First-principles data

| formula | symmetry | method | result |
|---|---|---|---|
| braggite (PdPt₃S₄) | - | r2SCAN | hole mass (in the ab plane) 0.65 m_e; hole mass (along c) 10 m_e |
| tetragonal Ba₂SrSn₂O₇ | I4/mmm | r2SCAN | hole mass (in the ab plane) 5.4 m_e; hole mass (along c) 4.2 m_e |
| monoclinic Tl₃Ce₂USe₆ | C2/m | r²SCAN+rVV10 | hole mass (along b) 7.0 m_e; hole mass (along a) 7.8 m_e |
| tetragonal SrPdBr₄ | I4̄m2 | r²SCAN+rVV10 | hole mass (in the ab plane) 8.7 m_e; hole mass (along c) 0.92 m_e |
| tetragonal Mg₂SiS₄ | I4̄2m | r2SCAN | hole mass (in the ab plane) 1.8 m_e; hole mass (along c) 3.5 m_e |
| monoclinic Na₂Cd(SO₄)₂·4H₂O | P2₁/c | r2SCAN | hole mass (along b) 8.1 m_e; hole mass (along a) 30 m_e |
| monoclinic BaP₃ | C2/m | r2SCAN | hole mass (along b) 0.19 m_e; hole mass (at 2° from a) 0.31 m_e; hole mass (at 2° from the normal to the ab plane) 3.4 m_e |
| triclinic Zr₂ON₂ | P1 | r2SCAN | hole mass (at 10° from [101]) 1.6 m_e; hole mass (at 12° from [110]) 3.7 m_e; hole mass (at 10° from [011]) 5.0 m_e |
| triclinic SbCl₂F₅ | P1̄ | r²SCAN+rVV10 | hole mass (at 26° from [10−1]) 21 m_e; hole mass (at 2° from [101]) 28 m_e |
| RbGd2CuS4 | Cmcm | r2SCAN | hole mass (along a) 0.67 m_e; hole mass (along c) 2.4 m_e; hole mass (along b) 9.5 m_e |
| trigonal SrTmInBr₆ | P3̄1c | r²SCAN+rVV10 | hole mass (in the ab plane) 0.76 m_e; hole mass (along c) 0.74 m_e |
| SrLaGa3O7 | Cmm2 | r2SCAN | hole mass (along a) 1.2 m_e; hole mass (along b) 4.8 m_e; hole mass (along c) 5.9 m_e |
| monoclinic Rb₂SrZn₂S₄ | C2/m | r²SCAN+rVV10 | hole mass (along b) 0.43 m_e; hole mass (at 10° from the normal to the ab plane) 8.3 m_e; hole mass (at 10° from a) 18 m_e |
| triclinic ZrS₂I₂ | P1̄ | r²SCAN+rVV10 | hole mass (at 18° from [1−1−1]) 1.0 m_e; hole mass (at 25° from [1−11]) 1.9 m_e; hole mass (at 19° from [11−1]) 11 m_e |
| triclinic AlSeCl₇ | P1 | r²SCAN+rVV10 | hole mass (at 9° from [11−1]) 20 m_e; hole mass (at 13° from [011]) 39 m_e |
| trigonal sodium hexafluoroplumbate(IV) | P3̄1m | r2SCAN | hole mass (in the ab plane) 25 m_e; hole mass (along c) 10 m_e |
| Rb2BaSnSe4 | I-42m | r²SCAN+rVV10 | hole mass (in the ab plane) 1.6 m_e; hole mass (along c) 2.8 m_e |
| RbKRhF6 | P3m1 | r2SCAN | hole mass (in the ab plane) 10 m_e |
| monoclinic NiFe₂Br₈ | C2/m | r²SCAN+U+rVV10 | hole mass (along b) 4.3 m_e; hole mass (at 31° from c) 5.7 m_e; hole mass (at 7° from [101]) 8.6 m_e |
| Fe2ScTiO6 | R3 | r²SCAN+U | hole mass (in the ab plane) 22 m_e; hole mass (along c) 22 m_e |
| tetragonal K₂VO(P₂O₇) | P4bm | r²SCAN+U | hole mass (in the ab plane) 4.1 m_e |
| trigonal Sc₂H₂BrCl₃ | P3m1 | r²SCAN+rVV10 | hole mass (in the ab plane) 1.9 m_e; hole mass (along c) 1.5 m_e |
| monoclinic LiPSe₂ | Cc | r2SCAN | hole mass (along b) 0.64 m_e; hole mass (at 8° from c) 0.84 m_e; hole mass (at 8° from the normal to the bc plane) 1.1 m_e |
| monoclinic Na₂Sr₂USe₆ | C2/m | r²SCAN+rVV10 | hole mass (at 4° from [101]) 1.1 m_e; hole mass (along b) 1.4 m_e; hole mass (at 8° from [10−1]) 4.2 m_e |